First-principles data

According to r²SCAN+rVV10, TiAl3(001)/TiSi2(001) [Cmcm], fit 3 has a work of separation W_sep of 3.17 J m⁻², a closest atomic contact across the interface of 2.42 angstrom and a work function difference (TiAl3 minus TiSi2) of -0.246 eV.

At the r²SCAN+rVV10 level, P-4m2 InGaP2(001) [zincblende (100)] on C2221 BaNb2O6(021) shows a work of separation W_sep of 0.631 J m⁻², a closest atomic contact across the interface of 1.91 angstrom and an interface dipole of 2.01 eV.

At the r²SCAN+rVV10 level, PbI2(0001) [4H polytype]/MnPS3(001) shows a work of separation W_sep of 0.186 J m⁻², a closest atomic contact across the interface of 3.69 angstrom and an interface dipole of 0.00252 eV.

At the r²SCAN+rVV10 level, HfSiO4(101)/hexagonal BN(0001) shows a work of separation W_sep of 0.541 J m⁻², a closest atomic contact across the interface of 2.61 angstrom and an interface dipole of 0.756 eV.